Computed values

r2SCAN gives NaP (space group P2<sub>1</sub>2<sub>1</sub>2<sub>1</sub>) a Kurtz–Perry effective second-harmonic generation coefficient d<sub>KP</sub> of 14.3 pm/V, a maximum SHG coefficient d for parallel pump and harmonic polarizations of 19.6 pm/V and a Miller's delta of 0.066 pm/V.

HSE06 with spin–orbit coupling gives valence-band holes in ordered Mg<sub>0.5</sub>Zn<sub>0.5</sub>Se (space group P3m1) a Seebeck coefficient α for a doping density of 1e+18/cm³ at 600 K of 652 μV/K, a Seebeck coefficient α for a doping density of 1e+19/cm³ at 600 K of 454 μV/K, a Seebeck coefficient α for a doping density of 1e+20/cm³ at 600 K of 260 μV/K and a Seebeck coefficient α for a doping density of 1e+21/cm³ at 600 K of 99 μV/K.

r²SCAN+U gives Ca3Mn2O6 (space group I4/mmm) (remark: without LO-TO splitting) a highest optical phonon frequency at Γ of 643 cm^-1.

HSE06 with spin–orbit coupling predicts that valence-band holes in AuAsO<sub>4</sub> (space group C2/c) has a Seebeck coefficient α for a doping density of 1e+18/cm³ at 900 K of 824 μV/K, a Seebeck coefficient α for a doping density of 1e+19/cm³ at 900 K of 626 μV/K, a Seebeck coefficient α for a doping density of 1e+20/cm³ at 900 K of 427 μV/K and a Seebeck coefficient α for a doping density of 1e+21/cm³ at 900 K of 229 μV/K.

r2SCAN gives ZrCa<sub>2</sub>Si<sub>4</sub>O<sub>12</sub> (space group P2<sub>1</sub>/m) a vib. free energy (50 K) of 87 meV/atom, a vib. free energy (100 K) of 86 meV/atom, a vib. free energy (200 K) of 78 meV/atom, a vib. free energy (298 K) of 64 meV/atom, a vib. free energy (600 K) of -12 meV/atom and a vib. free energy (1000 K) of -164 meV/atom.

r²SCAN with spin–orbit coupling predicts that holes in Zr2TlC (space group P63/mmc) (remark: The undoped crystal's own electrons and holes change the coefficient by 10 μV/K or more up to 10²¹ per cm³ at 300 K, up to 10²¹ at 600 K and up to 10²¹ at 900 K, and the second set's often at heavier doping and lower temperature too. Those values hang on the overlap, and on giving electrons and holes the same relaxation time. r2SCAN can close a real gap. HSE06 gives these bands no gap) has a Seebeck coefficient α for a doping density of 1e+18/cm³ at room temperature of 10 μV/K, a Seebeck coefficient α for a doping density of 1e+19/cm³ at room temperature of 10 μV/K, a Seebeck coefficient α for a doping density of 1e+20/cm³ at room temperature of 11 μV/K and a Seebeck coefficient α for a doping density of 1e+21/cm³ at room temperature of 10 μV/K.

r²SCAN+rVV10 gives AlGaSe<sub>3</sub> (space group Cc) (remark: without LO-TO splitting) a highest optical phonon frequency at Γ of 407 cm^-1.

r²SCAN+U gives WO<sub>2</sub>F (space group C2/c) (at a temperature of 600 K) an a-axis lattice thermal conductivity of a single 100 nm grain of 4.8 W/(m K), a κ<sub>L</sub> along b in a single 100 nm grain of 5.8 W/(m K) and an intragranular κ<sub>lat</sub> along the c axis (grain size 100 nm) of 5.8 W/(m K).

r²SCAN+rVV10 and r²SCAN predicts that C<sub>5</sub>H<sub>4</sub>MgN<sub>2</sub>O<sub>5</sub> (space group P2<sub>1</sub>) has a C<sub>46</sub> of -0.6 GPa.

r2SCAN gives ordered BeGeAs<sub>1.5</sub>P<sub>0.5</sub> (space group C2) (at a temperature of 300 K) a lattice component of thermal conductivity (κ<sub>l</sub>) of 41 W/(m K), a phonon thermal conductivity of the isotopically pure crystal of 45 W/(m K), a polycrystalline lattice thermal conductivity (100 nm grain size) of 12 W/(m K), a thermal diffusivity of the lattice of 23 mm²/s, a ρc_v of 1.81 MJ/(m³ K) and a heat-capacity-weighted anharmonic phonon linewidth as a percentage of frequency of 0.29.

r2SCAN predicts that CaCuP4O12 (space group C2/c) (at 300 K) has a cutoff frequency for 50% of the phonon heat transport of 47 cm^-1 and a cutoff frequency for 90% of the phonon heat transport of 210 cm^-1.

r2SCAN gives ordered Mg<sub>0.5</sub>Zn<sub>0.5</sub>O (space group R-3m) an average phonon frequency of the Mg atoms of 340 cm^-1, an average phonon frequency of the Zn atoms of 177 cm^-1 and an average phonon frequency of the O atoms of 412 cm^-1.

HSE06 with spin–orbit coupling gives electron transport in marcasite-type OsTe<sub>2</sub> a Seebeck coefficient α for a doping density of 1e+18/cm³ at room temperature of -440 μV/K, a Seebeck coefficient α for a doping density of 1e+19/cm³ at room temperature of -248 μV/K, a Seebeck coefficient α for a doping density of 1e+20/cm³ at room temperature of -93 μV/K and a Seebeck coefficient α for a doping density of 1e+21/cm³ at room temperature of -38 μV/K.

r2SCAN gives Zr<sub>2</sub>Mg (space group R-3m) a phonon cutoff energy of 31 meV.

r²SCAN+U gives FeSrNaF<sub>6</sub> (space group P2<sub>1</sub>2<sub>1</sub>2<sub>1</sub>) an average phonon frequency of the Na atoms of 208 cm^-1, an average phonon frequency of the Sr atoms of 136 cm^-1, an average phonon frequency of the Fe atoms of 284 cm^-1 and an average phonon frequency of the F atoms of 273 cm^-1.

r²SCAN+U predicts that orthorhombic UMoO5 (space group Pcca) (at a temperature of 600 K) has an a-axis lattice thermal conductivity of a single 100 nm grain of 2.9 W/(m K), a κ<sub>L</sub> along b in a single 100 nm grain of 4.3 W/(m K) and an intragranular κ<sub>lat</sub> along the c axis (grain size 100 nm) of 2.1 W/(m K).